Calculated properties

r2SCAN on r2SCAN+rVV10 geometries predicts that a surface O atom (bonded to Si, and to Al of the adsorbate; 0.5 Å below the adsorbate-free surface's top heavy atom) beside reacted AlEt3 (split into C4H10Al (on O) and C2H5 (on Si)) on amorphous SiO2 with 4.1 Si-CH3 per nm² (coverage 0.69 per nm²) (remark: one small patch, and a learned potential made the glass; other products may be lower) has a ground-state Bader charge of O of -1.63 e and a net Bader charge of the core-ionized oxygen atom, core-hole charge included of -0.91 e.
r2SCAN meta-GGA predicts that an O atom (bonded to 2 Hf at 2.05 to 2.12 Å and 2 Ta at 2.27 to 2.49 Å; 1.8 Å into the monoclinic HfO2(001) from the electrode's outer plane) in a stack of TaN(001)/m-HfO₂(001)/TaN(001) stack (remark: one small model of the interface; the stack has a lower, rebuilt form) has a ground-state Bader charge of O of -1.37 e and a number of extra electrons on the core-ionised atom in bands within approximately 1 eV of the Fermi level of 0.01.
r2SCAN meta-GGA gives the (Na_Zn + v_O) complex in wurtzite zinc(II) oxide (charge state +1) a mean Bader charge per atom for 3 O atoms lying 3.4 Å from the defect center of -1.26 e, a mean Bader charge per atom for 2 Zn atoms lying 3.4 Å from the defect center of 1.27 e, a mean Bader charge per atom for 2 O atoms lying 3.8 Å from the defect center of -1.27 e, a Q_O (Bader, single atom at r = 4.0 Å from the defect centre) of -1.26 e and a Q_O (Bader, single atom at r = 4.1 Å from the defect centre) of -1.26 e.
r2SCAN on r2SCAN+rVV10 geometries predicts that a surface O atom (bonded to 4 Ga; 1.6 Å below the adsorbate-free surface's top heavy atom) beside reacted EtSH (split into C2H5S (on Ga) and H (on O)) on bare β-Ga2O3(010) (coverage 0.73 per nm²) (remark: the surface is metastable, as it has a lower form; other products may be lower) has a ground-state Bader charge of O of -1.30 e and a net Bader charge of the core-ionized oxygen atom, core-hole charge included of -0.82 e.
r2SCAN meta-GGA predicts that the (Zn_In + v_O) complex in c-indium(III) oxide (net charge +1, at the In lattice position having 6 O atoms 2.13 to 2.23 Å away) has a Q_O (Bader, single atom at r = 2.0 Å from the defect centre) of -1.27 e, a Q_O (Bader, single atom at r = 2.1 Å from the defect centre) of -1.29 e, a Q_O (Bader, single atom at r = 2.5 Å from the defect centre) of -1.28 e, a Q_O (Bader, single atom at r = 2.7 Å from the defect centre) of -1.28 e, a Q_In (Bader, single atom at r = 2.8 Å from the defect centre) of 1.87 e and a Q_O (Bader, single atom at r = 3.2 Å from the defect centre) of -1.28 e.
r2SCAN meta-GGA gives an additional O atom in a-Ti₃₇Al₂₇C₃₆ (in one cell, at the most stable site, with nearby atoms Al 1.78, Al 1.79, Ti 1.99 Å away) (remark: a learned potential made the glass) a Bader effective charge of O of -1.65 e, an O partial volume (approx.) of 8.2 Å^3 and a maximum host-atom displacement d_max (found for aluminum) of 0.47 Å.
r2SCAN meta-GGA predicts that the (B_Si + v_N) complex in sinoite (disilicon dinitride oxide) (charge state 0) has a Q_O (Bader, single atom at r = 1.8 Å from the defect centre) of -1.63 e, a Q_N (Bader, single atom at r = 1.9 Å from the defect centre) of -2.26 e, a Q_N (Bader, single atom at r = 2.0 Å from the defect centre) of -2.29 e, a Q_Si (Bader, single atom at r = 2.4 Å from the defect centre) of 2.32 e, a Q_Si (Bader, single atom at r = 2.5 Å from the defect centre) of 2.38 e and a Q_Si (Bader, single atom at r = 2.8 Å from the defect centre) of 3.12 e.
r2SCAN meta-GGA gives the (La_Al + Hᵢ) complex in α-aluminum oxide (charge -1, atom: O with 3 Al at 1.74 to 1.91 Å, 1 La at 2.16 Å and 1 O at 2.27 Å, 2.0 Å from the defect) a ground-state Bader charge of O of -1.59 e and an O Bader charge variation ΔQ with respect to the perfect lattice of 0.08 e.
r2SCAN meta-GGA gives O on N's site next to Si on N's site in β-Si3N4 in P63/m (charge -2, on the N site with 3 Si at 1.73 to 1.74 Å, atom: O with 2 Si at 1.63 to 1.64 Å, part of the defect) a ground-state Bader charge of O of -1.66 e.
r2SCAN on r2SCAN+rVV10 geometries gives an O atom (bonded to C and Sn; one of 4 alike) of gaseous tetrakis(tert-butoxo)tin (Sn(OtBu)4) (isolated molecule) a ground-state Bader charge of O of -1.17 e and a net Bader charge of the core-ionized oxygen atom, core-hole charge included of -0.70 e.
r2SCAN meta-GGA gives O at a vacancy trap on the Pd sublattice of palladium silicide in No. 189 (lowest-energy Pd site, O coordinated to 2 Si) a net Bader charge of oxygen of -1.58 e and an O Bader volume of 12.2 Å^3.
r2SCAN on r2SCAN+rVV10 geometries predicts that an O atom (bonded to H and C, and to Si of the surface; donating an H bond to O) of intact adsorbed acetylacetone (enol) on bare NiSi(010), in the setting Pnma, whose b is the shortest axis (coverage 0.89 per nm²) (remark: the thin slab distorts; the surface is metastable, as it has a lower form) has a ground-state Bader charge of O of -1.34 e, a net Bader charge of the core-ionized oxygen atom, core-hole charge included of -0.85 e and a core-hole-induced increase in the adsorbate's Bader electron count (overestimates CT) of 0.49.
r2SCAN meta-GGA predicts that an O atom (bonded to 2 Hf at 2.06 to 2.07 Å and 1 Pt at 2.21 Å; 2.3 Å into the amorphous HfO2 from the electrode's outer plane) in a stack of Pt(111)/a-HfO₂/Pt(111) (remark: one small model of the interface; the stack has a lower, rebuilt form) has a ground-state Bader charge of O of -1.22 e and a number of extra electrons on the core-ionised atom in bands within approximately 1 eV of the Fermi level of -0.03.
r2SCAN on r2SCAN+rVV10 geometries predicts that an O atom (bonded to H and C) of gaseous tert-butanol (tBuOH) (isolated molecule) has a ground-state Bader charge of O of -1.18 e and a net Bader charge of the core-ionized oxygen atom, core-hole charge included of -0.70 e.
r2SCAN meta-GGA gives the (Mg_Hf + N_O) complex in HZO in No. 7 (polar orthorhombic phase, alternating Hf/Zr (001) layers, charge state +3, O site coordinated by 2 Hf (2.04–2.13 Å) and 1 Zr (2.17 Å)) a Q_O (Bader, single atom at r = 4.3 Å from the defect centre) of -1.33 e, a Q_O (Bader, single atom at r = 4.9 Å from the defect centre) of -1.32 e and a Q_O (Bader, single atom at r = 5.8 Å from the defect centre) of -1.31 e.
r2SCAN meta-GGA gives As on Zr's site in monoclinic ZrO2 in P21/c (charge -1, atom: O with 1 As at 1.86 Å and 2 Zr at 2.13 to 2.14 Å, 1.9 Å from the defect) a ground-state Bader charge of O of -1.28 e and an O Bader charge variation ΔQ with respect to the perfect lattice of 0.02 e.
r2SCAN meta-GGA predicts that a F_O center in anatase titania (charge state +1) has a mean Bader charge per atom for 2 O atoms lying 3.1 Å from the defect center of -1.16 e, a mean Bader charge per atom for 2 O atoms lying 3.6 Å from the defect center of -1.16 e, a mean Bader charge per atom for 2 O atoms lying 3.8 Å from the defect center of -1.14 e, a Q_O (Bader, single atom at r = 4.1 Å from the defect centre) of -1.14 e and a mean Bader charge per atom for 2 Ti atoms lying 4.3 Å from the defect center of 2.33 e.
r2SCAN on r2SCAN+rVV10 geometries predicts that an O atom (bonded to C; one of 3 alike) of intact adsorbed W(CO)6 on Ru(0001) surface with a 1/4 ML p(2×2) oxygen adlayer in hcp hollow sites (at a coverage of 0.99/nm²) (remark: at best metastable, as a reacted form is lower) has a ground-state Bader charge of O of -1.10 e, a net Bader charge of the core-ionized oxygen atom, core-hole charge included of -0.72 e and a core-hole-induced increase in the adsorbate's Bader electron count (overestimates CT) of 0.90.
r2SCAN meta-GGA gives an additional O atom in a-Ti₃₅Si₂₂N₄₃ (in one cell, at the most stable site, with nearby atoms Si 1.71, Ti 2.09, Ti 2.14, Ti 2.17, Ti 2.30 Å away) (remark: a most stable site has a host atom moved to another place, and a lower one may have been missed; a learned potential made the glass) a Bader effective charge of O of -1.53 e, an O partial volume (approx.) of 4.5 Å^3 and a maximum host-atom displacement d_max (found for nitrogen) of 3.19 Å.
r2SCAN meta-GGA predicts that a v_O center in rock salt magnesia (charge +2, atom: O with 6 Mg at 2.06 to 2.19 Å, 2.9 Å from the defect) has a ground-state Bader charge of O of -1.67 e and an O Bader charge variation ΔQ with respect to the perfect lattice of 0.00 e.
r2SCAN on r2SCAN+rVV10 geometries gives a surface O atom (bonded to 3 Mo, and to Al of the adsorbate; 0.2 Å above the adsorbate-free surface's top heavy atom; one of 2 alike) beside reacted AlMe2Cl (split into CH3AlCl (on Mo and O) and CH3 (on Mo)) on Mo(110) slab with a p(2×1) array of O adatoms in threefold-coordinated hollows (½ monolayer) (at a coverage of 0.89/nm²) (remark: other products may be lower) a ground-state Bader charge of O of -1.35 e and a net Bader charge of the core-ionized oxygen atom, core-hole charge included of -0.88 e.
r2SCAN on r2SCAN+rVV10 geometries predicts that an O atom (bonded to C and Al, and to Al of the surface) of intact adsorbed AlMe2(OiPr) on bare NiAl(110) (coverage 1.08 per nm²) has a ground-state Bader charge of O of -1.48 e, a net Bader charge of the core-ionized oxygen atom, core-hole charge included of -0.88 e and a core-hole-induced increase in the adsorbate's Bader electron count (overestimates CT) of 0.35.
r2SCAN meta-GGA gives Al on Ga's site next to a vacancy of Ga in InGaZnO4 in P2/m (Ga and Zn ordered in rows, charge -3, atom: O with 1 Al at 1.73 Å and 2 Zn at 1.88 to 2.01 Å, 1.7 Å from the defect) a ground-state Bader charge of O of -1.44 e and an O Bader charge variation ΔQ with respect to the perfect lattice of -0.14 e.
r2SCAN on r2SCAN+rVV10 geometries predicts that an O atom (bonded to O, and to Rh of the surface; one of 2 alike) of intact adsorbed O3 on bare Rh(111) surface (at a coverage of 1.01/nm²) (remark: at best metastable, as a reacted form is lower) has a ground-state Bader charge of O of -0.39 e, a net Bader charge of the core-ionized oxygen atom, core-hole charge included of -0.31 e and a core-hole-induced increase in the adsorbate's Bader electron count (overestimates CT) of 0.80.